Crystal & Case & Theory & Remark & Thermochemical threshold energy at 0 K [eV] \\
\hline
Cl atom elimination from HfCl4(OH2) upon gas-phase electron capture to leave the HfCl3(OH2)⁻ anion & - & CCSD(T)//ωB97X-D3(BJ) & not checked against measurements & 3.89 \\
gas-phase dissociative electron attachment e⁻ + Mg(NHMe)(NEtMe) → Mg(NHMe) + NEtMe⁻ & - & r2SCAN-D4//ωB97X-D3(BJ) & not checked against measurements & 2.16 \\
gas-phase dissociative ionization e⁻ + Te(NHMe)(NEtMe) → Te(NHMe) + NEtMe⁺ (rearranged) + 2 e⁻ & - & r2SCAN-D4//ωB97X-D3(BJ) & not checked against measurements & 6.89 \\
gas-phase dissociative electron attachment e⁻ + Co(CO)(NO)(NMe3) → Co(NO)(NMe3)⁻ (as loosely held pieces) + CO & - & PBE0-D3(BJ)//ωB97X-D3(BJ) & not checked against measurements & 1.67 \\
gas-phase ion-pair formation e⁻ + LaEt2(NH2) → LaEt2⁺ + NH2⁻ + e⁻ & - & CCSD(T)//ωB97X-D3(BJ) & not checked against measurements & 8.00 \\
gas-phase dissociative ionization e⁻ + V(NMe2)4 → V(NMe2)3 + NMe2⁺ (rearranged) + 2 e⁻ & - & PBE0-D3(BJ)//ωB97X-D3(BJ) & not checked against measurements & 8.77 \\
gas-phase dissociative electron attachment e⁻ + MnCp(CO)2(PF3) → MnCp(CO)2 + PF3⁻ & - & PBE0-D3(BJ)//ωB97X-D3(BJ) & not checked against measurements; the double hybrid and the other functionals disagree; a ground state's spin is unsure & 2.14 \\
gas-phase dissociative electron attachment e⁻ + Te(NH2)(NHtBu) → Te(NH2)⁻ + NHtBu & - & r2SCAN-D4//ωB97X-D3(BJ) & not checked against measurements & 0.43 \\
the gas-phase dissociative ionization e⁻ + SiF3(iPr-amd) → SiF2(iPr-amd)⁺ + F + 2 e⁻ & iPr-amd: N,N'-diisopropylacetamidinato & r2SCAN-D4//ωB97X-D3(BJ) & not checked against measurements & 11.43 \\
gas-phase dissociative ionization e⁻ + Co(CO)2(NO)(thf) → Co(CO)(NO)(thf) + CO⁺ + 2 e⁻ & thf: tetrahydrofuran & r2SCAN-D4//ωB97X-D3(BJ) & not checked against measurements & 15.38 \\
gas-phase ion-pair formation e⁻ + AlCl2(hmds) → AlCl2⁻ + hmds⁺ (rearranged) + e⁻ & hmds: bis(trimethylsilyl)amido & ωB97M-V//ωB97X-D3(BJ) & not checked against measurements & 8.08 \\
gas-phase dissociative ionization e⁻ + Hf(NMe2)3(OAc) → Hf(NMe2)3⁺ + OAc + 2 e⁻ & - & PBE0-D3(BJ)//ωB97X-D3(BJ) & not checked against measurements & 10.84 \\
gas-phase dissociative ionization e⁻ + LaCl2(OEt) → LaCl(OEt) + Cl⁺ + 2 e⁻ & - & CCSD(T)//ωB97X-D3(BJ) & not checked against measurements & 18.16 \\
gas-phase dissociative electron attachment e⁻ + ScEt2(NH2) → ScEt2 + NH2⁻ & - & CCSD(T)//ωB97X-D3(BJ) & not checked against measurements & 3.87 \\
gas-phase dissociative electron attachment e⁻ + NbCl5(SMe2) → NbCl4(SMe2)⁻ + Cl & - & B2GP-PLYP-D3(BJ)//ωB97X-D3(BJ) & not checked against measurements & 0.75 \\
gas-phase dissociative electron attachment e⁻ + CoCp(NH3) → CoCp⁻ + NH3 & - & CCSD(T)//ωB97X-D3(BJ) & not checked against measurements; some of this molecule's thresholds have a large triples correction; a structure keeps a stray imaginary mode & 0.63 \\
gas-phase ion-pair formation e⁻ + LaCl2(NHtBu) → LaCl2⁻ + NHtBu⁺ (rearranged) + e⁻ & - & CCSD(T)//ωB97X-D3(BJ) & not checked against measurements & 7.67 \\
gas-phase dissociative ionization e⁻ + Si(NMe2)2(OiPr) → Si(NMe2)(OiPr) + NMe2⁺ (rearranged) + 2 e⁻ & - & ωB97M-V//ωB97X-D3(BJ) & not checked against measurements & 7.49 \\
gas-phase dissociative electron attachment e⁻ + NbF4(OiPr) → NbF4⁻ + OiPr & - & B2GP-PLYP-D3(BJ)//ωB97X-D3(BJ) & not checked against measurements & 2.62 \\
gas-phase dissociative ionization e⁻ + SiMe2(NMe2)2 → SiMe2(NMe2) + NMe2⁺ (rearranged) + 2 e⁻ & - & PBE0-D3(BJ)//ωB97X-D3(BJ) & not checked against measurements & 9.76 \\
gas-phase dissociative ionization e⁻ + MnCp(CO)2(NH3) → MnCp(CO)(NH3)⁺ + CO + 2 e⁻ & - & r2SCAN-D4//ωB97X-D3(BJ) & not checked against measurements; a ground state's spin is unsure & 8.15 \\
the gas-phase dissociative ionization e⁻ + GeH(NMe2) → GeH + NMe2⁺ (rearranged) + 2 e⁻ & - & ωB97M-V//ωB97X-D3(BJ) & not checked against measurements & 9.02 \\
gas-phase dissociative electron attachment e⁻ + ZrH(iPr)3 → Zr(iPr)3 + H⁻ & - & B2GP-PLYP-D3(BJ)//ωB97X-D3(BJ) & not checked against measurements & 2.74 \\
gas-phase dissociative electron attachment e⁻ + P(NH2)(NHtBu)2 → P(NH2)(NHtBu) + NHtBu⁻ & - & B2GP-PLYP-D3(BJ)//ωB97X-D3(BJ) & not checked against measurements & 2.46 \\
the gas-phase dissociative ionization e⁻ + SnF(hmds) → SnF⁺ + hmds + 2 e⁻ & hmds: bis(trimethylsilyl)amido & B2GP-PLYP-D3(BJ)//ωB97X-D3(BJ) & not checked against measurements & 10.98 \\
gas-phase dissociative ionization e⁻ + ScCl2(NHtBu) → ScCl2 + NHtBu⁺ (rearranged) + 2 e⁻ & - & B2GP-PLYP-D3(BJ)//ωB97X-D3(BJ) & not checked against measurements & 9.32 \\
the gas-phase dissociative electron attachment e⁻ + SbCl2(NEtMe) → SbCl(NEtMe) + Cl⁻ & - & ωB97M-V//ωB97X-D3(BJ) & not checked against measurements & -0.09 \\
the gas-phase ion-pair formation e⁻ + PdF(hfac) → Pd(hfac)⁺ + F⁻ + e⁻ & hfac: hexafluoroacetylacetonato & r2SCAN-D4//ωB97X-D3(BJ) & not checked against measurements & 8.65 \\
reaction WF5(NiPr2)(g) + e⁻ → WF5⁺(g) + NiPr2(g) + 2e⁻ & - & r2SCAN-D4//ωB97X-D3(BJ) & not checked against measurements & 11.87 \\
gas-phase dissociative ionization e⁻ + InBr3(OMe2) → InBr3⁺ + Me2O + 2 e⁻ & - & CCSD(T)//ωB97X-D3(BJ) & not checked against measurements & 11.28 \\
dissociative electron attachment to gas-phase ReO2Cl3 yielding Cl⁻ and ReO2Cl2 & - & CCSD(T)//ωB97X-D3(BJ) & not checked against measurements; some of this molecule's thresholds have a large triples correction & -1.54 \\
gas-phase dissociative ionization e⁻ + TeCl(OtBu) → Te(OtBu)⁺ + Cl + 2 e⁻ & - & r2SCAN-D4//ωB97X-D3(BJ) & not checked against measurements & 10.57 \\